Calculated properties

compound; space group; functional; incompressibility [GPa]
Al₃UMo₄O₂₀ (aluminum uranium molybdenum oxide); P1̄; r2SCAN+U; 32